Computed values

Within WC, Ruddlesden–Popper V2Sr3O7 (I4/mmm, no. 139) is found to have a density of states within about 0.4 eV of the Fermi level of 0.363 states/eV per atom, a spin polarisation near the Fermi level of 30.32 % and a largest spin moment on one atom of 0.532 μB.

Within r2SCAN, V2Fe (P-3m1) is found to have a density of states within about 0.2 eV of the Fermi level of 0.454 states/eV per atom.

Within vdW-DF-cx, CdGe3Zn2O6 (Cmm2) is found to have a density of states within about 0.4 eV of the Fermi level of 0.220 states/eV per atom.

Within HISS, BiSc2LiO6 (R3, no. 146) (-2.25% biaxial strain in the (0001) plane, other dimensions held) is found to have a calculated smallest direct gap of 5.010 eV and a hole mass (harmonic mean over directions) of 1.686 m_e.

Mg4La4N4SO3 (Cm) (+3% biaxial strain in the (001) plane) was studied in r2SCAN, where its volume equals 18 Å³ per atom.

Cr3V3Sb2 (R32, no. 155) (at 10 GPa) was studied in HSE06, where its calculated band gap equals 0.0 eV.

Nb2PbLi2O7 (I4/mmm, no. 139) was studied in TASK, where its hole mass (harmonic mean over directions) equals 1.104 m_e.

Nb2O5 (P-1) (at 16 GPa) was studied in rev-vdW-DF2, where its hole mass (harmonic mean over directions) equals 1.025 m_e.

NbRuSi (P-62m) was studied in PBEsol, where its volume equals 15 Å³ per atom.

Ge4P5N3 (R3) (on the lattice of Sn4P5N3) was studied in SCAN, where its density of states within about 0.4 eV of the Fermi level equals 0.282 states/eV per atom.

Within PET-OMat-S (machine-learned potential), AlNb5C2 (P-6m2, no. 187) (remark: without LO-TO splitting) is found to have a highest zone-center phonon frequency of 620 cm⁻¹.

Within r2SCAN, MoCuO4-III (-2% biaxial strain in the (001) plane) is found to have a net magnetic moment of 0.2 μB per atom.

LuSe2 (Pma2, no. 28) was studied in PBEsol, where its formation energy equals -1.5 eV per atom.

Cu3AsTe4 (Pmn21, no. 31) (+0.75% biaxial strain in the (001) plane) was studied in HSE06, where its density of states within about 0.4 eV of the Fermi level equals 0.222 states/eV per atom.

Within PBEsol+SOC, CoHgC4N4Se4 (I-4, no. 82) is found to have a largest spin moment on one atom of 2.456 μB and a largest orbital moment on one atom, in size of 0.166 μB.

LaCuO3 (R-3c) (+1% biaxial strain in the (0001) plane, other dimensions held) was studied in r2SCAN, where its density of states within about 0.2 eV of the Fermi level equals 0.261 states/eV per atom, its energy relative to the unstrained cell equals 2.423 meV/atom and its mean in-plane stress, positive in tension equals 3.734 GPa.